First-principles data

According to r2SCAN-D4//PBE0-D3(BJ), the gas-phase reaction InMe2(OMe) → InHMe2 + HCHO (remark: not checked against measurements; the saddle lies below the separated products) has an enthalpy of activation, ΔH‡, at T = 298 K for one step of 114.2 kJ/mol.

According to PBE0-D3(BJ), the gas-phase reaction SiHMe(OEt)2 → SiHMe(OH)(OEt) + C2H4 (remark: not checked against measurements) has an enthalpy of activation, ΔH‡, at T = 298 K for one step of 258.0 kJ/mol and an entropy of activation at 298 K and 1 bar (one step) of 2 J/(mol K).

At the r2SCAN-D4//ωB97X-D3(BJ) level, gas-phase ligand exchange between MoOCl4 and SiH2Cl2 to form MoH(O)Cl3 and SiHCl3 (remark: not checked against measurements) shows a 298 K activation enthalpy for the singlet channel measured from the separated-reactant asymptote of 70.1 kJ/mol.

At the PBE0-D3(BJ)//ωB97X-D3(BJ) level, the gas-phase silylation Ni(tmeda)Cl2 + Si2H6 → Ni(tmeda)(SiH3)Cl + SiH3Cl (tmeda: tetramethylethylenediamine) (remark: not checked against measurements) shows a 298 K activation enthalpy for the singlet channel measured from the separated-reactant asymptote of 112.1 kJ/mol.

At the ωB97M(2)//PBE0-D3(BJ) level, the gas-phase reaction PH2(NiPr2) → PH + HNiPr2 (remark: not checked against measurements; the products need a change of spin) shows an enthalpy of activation, ΔH‡, at T = 298 K for one step of 213.1 kJ/mol.

At the r2SCAN-D4//PBE0-D3(BJ) level, the gas-phase reaction Sn(NEtMe)4 → SnH(NEtMe)3 + MeN=CHMe (remark: not checked against measurements) shows an enthalpy of activation, ΔH‡, at T = 298 K for one step of 192.7 kJ/mol.

At the ωB97M-V//PBE0-D3(BJ) level, the gas-phase reaction Ta(iBu)Cl4 → TaHCl4 + Me2C=CH2 (remark: not checked against measurements; the saddle lies below the separated products) shows an enthalpy of activation, ΔH‡, at T = 298 K for one step of 79.4 kJ/mol, a one-step free-energy barrier, ΔG‡, at T = 298 K and p = 1 bar of 85 kJ/mol, a one-step free-energy barrier, ΔG‡, at T = 500 K and p = 1 bar of 87 kJ/mol and a one-step free-energy barrier, ΔG‡, at T = 700 K and p = 1 bar of 89 kJ/mol.

At the ωB97M(2)//PBE0-D3(BJ) level, the gas-phase reaction Al(dmap)I2 → Al(CH3N(CH2)CH2CH(CH3)O)I + HI (dmap: 1-dimethylamino-2-propoxide) (remark: the same calculation in ωB97M-V missed its lab check on main-group barriers; the saddle lies below the separated products; a bond opens before this saddle, over an unknown barrier) shows a ΔH‡ at 298 K for one step of 280.5 kJ/mol.

At the PBE0-D3(BJ)//ωB97X-D3(BJ) level, the gas-phase ligand exchange WOCl4 + SiH2I2 → WOCl3I + SiH2ClI (remark: not checked against measurements) shows a 298 K activation enthalpy for the singlet channel measured from the separated-reactant asymptote of 67.3 kJ/mol.

At the ωB97M(2)//PBE0-D3(BJ) level, the gas-phase reaction Sb(OiPr)3 → Sb(OH)(OiPr)2 + propene (remark: not checked against measurements) shows an enthalpy of activation, ΔH‡, at T = 298 K for one step of 242.1 kJ/mol.

At the PW6B95-D3(BJ)//ωB97X-D3(BJ) level, the gas-phase reaction HfCpCl3 + Si(OH)(NH2)3 → Hf(OSi(NH2)3)Cl3 + CpH (second reactant: a molecular model of a silanol on nitride; surface modeled: silicon nitride) (remark: not checked against measurements; another of the model's groups binds in the highest saddle, which may lie too low) shows a 298 K activation enthalpy for the singlet channel measured from the separated-reactant asymptote of 17.8 kJ/mol.

At the r2SCAN-D4//PBE0-D3(BJ) level, the gas-phase reaction AlH2(NMe2) → AlH3 + MeN=CH2 (remark: not checked against measurements; the saddle lies below the separated products) shows an enthalpy of activation, ΔH‡, at T = 298 K for one step of 143.7 kJ/mol.

At the ωB97M(2)//PBE0-D3(BJ) level, the gas-phase reaction AlMeCl2 + HF → AlMeFCl + HCl (remark: not checked against measurements; the saddle lies below the separated products; the reactants first form a complex; the barrier from the reactants' complex may be much higher) shows a one-step barrier height in enthalpy at 298 K with respect to the free reactants of -33.9 kJ/mol.

According to ωB97M-V//ωB97X-D3(BJ), the gas-phase reaction MoO2Br2 + B(OH)(OSiH3)2 → MoO2(OB(OSiH3)2)Br + HBr (second reactant: a molecular model of boron's hydroxyl; surface modeled: silica) (remark: not checked against measurements; another of the model's groups binds in the highest saddle, which may lie too low) has a 298 K activation enthalpy for the singlet channel measured from the separated-reactant asymptote of 52.2 kJ/mol.

According to ωB97M-V//ωB97X-D3(BJ), the gas-phase reaction Ru(tmm)(CO)2 + SiH3NHSiH3 → RuH(N(SiH3)2)(tmm)(CO)2 (second reactant: a molecular model of an imide bridge; surface modeled: silicon nitride; tmm: trimethylenemethane) (remark: not checked against measurements; the saddle lies below the product) has a 298 K activation enthalpy for the singlet channel measured from the separated-reactant asymptote of 67.6 kJ/mol.

At the ωB97M-V//PBE0-D3(BJ) level, the gas-phase reaction BMe2(OtBu) → BMe2(OH) + Me2C=CH2 (remark: not checked against measurements) shows an enthalpy of activation, ΔH‡, at T = 298 K for one step of 230.3 kJ/mol, a one-step free-energy barrier, ΔG‡, at T = 298 K and p = 1 bar of 223 kJ/mol, a one-step free-energy barrier, ΔG‡, at T = 500 K and p = 1 bar of 220 kJ/mol and a one-step free-energy barrier, ΔG‡, at T = 700 K and p = 1 bar of 218 kJ/mol.

According to CCSD(T)//PBE0-D3(BJ), the gas-phase reaction AsMe3 + HF → AsMe2F + CH4 (remark: not checked against measurements; the barrier from the reactants' complex may be much higher) has a one-step barrier height in enthalpy at 298 K with respect to the free reactants of 214.6 kJ/mol.

At the PBE0-D3(BJ) level, the gas-phase reaction Si(nBu)Cl3 → SiHCl3 + C4H8 (C4H8: 1-butene) (remark: not checked against measurements) shows an enthalpy of activation, ΔH‡, at T = 298 K for one step of 306.8 kJ/mol and an entropy of activation at 298 K and 1 bar (one step) of -4 J/(mol K).

According to r2SCAN-D4//PBE0-D3(BJ), the gas-phase reaction SiH3(nPr) → SiH4 + propene (remark: not checked against measurements) has an enthalpy of activation, ΔH‡, at T = 298 K for one step of 291.2 kJ/mol.

According to r2SCAN-D4//PBE0-D3(BJ), the gas-phase reaction Ti(NMe2)3(NEt2) → TiH(NMe2)3 + EtN=CHMe (remark: not checked against measurements) has an enthalpy of activation, ΔH‡, at T = 298 K for one step of 178.3 kJ/mol.

At the PBE0-D3(BJ)//ωB97X-D3(BJ) level, the gas-phase abstraction AlH(CH3)2 + OH → Al(CH3)2 + H2O (remark: the same calculation in ωB97M-V missed its lab check on activation energies; the saddle lies below the separated products) shows an enthalpy of the doublet transition state relative to the separated reactants at 298 K of -166.4 kJ/mol.

At the r2SCAN-D4//ωB97X-D3(BJ) level, the gas-phase reaction Ru(cyclo[CHCHCHCHN])(EtCp) + Si(NH2)4 → Ru(NHSi(NH2)3)(EtCp) + cyclo[CHCHCHCHNH] (second reactant: a molecular model of an amino group; surface modeled: silicon nitride) (remark: not checked against measurements; the saddle lies below the separated products; another of the model's groups binds in the highest saddle, which may lie too low) shows a 298 K activation enthalpy for the singlet channel measured from the separated-reactant asymptote of 81.4 kJ/mol.

At the r2SCAN-D4//PBE0-D3(BJ) level, the gas-phase reaction In(OMe)3 + H2S → In(OMe)2(SH) + MeOH (remark: not checked against measurements; the reactants first form a complex; the barrier from the reactants' complex may be much higher) shows a one-step barrier height in enthalpy at 298 K with respect to the free reactants of -57.4 kJ/mol.

At the ωB97M-V//PBE0-D3(BJ) level, the gas-phase reaction BF3 + NH3 → BF2(NH2) + HF (remark: not checked against measurements; the barrier from the reactants' complex may be much higher) shows a one-step barrier height in enthalpy at 298 K with respect to the free reactants of 58.0 kJ/mol, a one-step Gibbs activation energy at 298 K and 1 bar with respect to the free reactants of 101 kJ/mol, a one-step Gibbs activation energy at 500 K and 1 bar with respect to the free reactants of 131 kJ/mol and a one-step Gibbs activation energy at 700 K and 1 bar with respect to the free reactants of 160 kJ/mol.

According to PBE0-D3(BJ), the gas-phase reaction InMe2(NEtMe) → InMe2(NHMe) + C2H4 (remark: not checked against measurements) has an enthalpy of activation, ΔH‡, at T = 298 K for one step of 252.6 kJ/mol and an entropy of activation at 298 K and 1 bar (one step) of 0 J/(mol K).

At the ωB97M-V//ωB97X-D3(BJ) level, the gas-phase ligand exchange SiH3N(CH3)2 + AlH3 → SiH4 + AlH2(N(CH3)2) (remark: not checked against measurements) shows a 298 K activation enthalpy for the singlet channel measured from the separated-reactant asymptote of -45.0 kJ/mol.

According to r2SCAN-D4//ωB97X-D3(BJ), the gas-phase addition of CH3OH to MoO2I2 to form MoO(CH3O)(OH)I2 (remark: not checked against measurements) has a 298 K activation enthalpy for the singlet channel measured from the separated-reactant asymptote of 50.4 kJ/mol.

According to PW6B95-D3(BJ)//ωB97X-D3(BJ), the gas-phase oxidative addition WCp2 + SiH2Cl2 → WH(SiHCl2)Cp2 (remark: the same calculation in ωB97M-V missed its lab check on activation energies; part of the path wasn't followed, so the barrier may be higher; strong spin-orbit coupling is left out) has an enthalpy barrier at 298 K with respect to the free reactants on the triplet potential energy surface of -16.3 kJ/mol.

According to PBE0-D3(BJ)//ωB97X-D3(BJ), the gas-phase reaction CoCp(CO) + Si(OH)(CH3)(OSiH3)2 → CoH(OSi(CH3)(OSiH3)2)Cp(CO) (second reactant: a molecular model of a silanol beside a methyl; surface modeled: a low-k organosilicate) (remark: not checked against measurements) has an enthalpy barrier at 298 K with respect to the free reactants on the triplet potential energy surface of 113.8 kJ/mol.

At the ωB97M(2)//PBE0-D3(BJ) level, the gas-phase reaction Si(CH3)3(OCH(CH2N(CH3)2)(CH3)) → CH3N(CH3)CH2C(CH3)O + SiH(CH3)3 (remark: the same calculation in ωB97M-V missed its lab check on main-group barriers) shows a ΔH‡ at 298 K for one step of 290.4 kJ/mol.

At the ωB97M-V//PBE0-D3(BJ) level, the gas-phase reaction InH2(OSiMe3) → InH + SiMe3(OH) (remark: not checked against measurements) shows an enthalpy of activation, ΔH‡, at T = 298 K for one step of 192.4 kJ/mol, a one-step free-energy barrier, ΔG‡, at T = 298 K and p = 1 bar of 190 kJ/mol, a one-step free-energy barrier, ΔG‡, at T = 500 K and p = 1 bar of 188 kJ/mol and a one-step free-energy barrier, ΔG‡, at T = 700 K and p = 1 bar of 187 kJ/mol.

At the ωB97M-V//ωB97X-D3(BJ) level, the abstraction ScCl3(g) + CH3(g) → ScCl2(g) + CH3Cl(g) (remark: this method missed its lab check on activation energies; the saddle lies below the separated products) shows an enthalpy of the doublet transition state relative to the separated reactants at 298 K of 94.4 kJ/mol.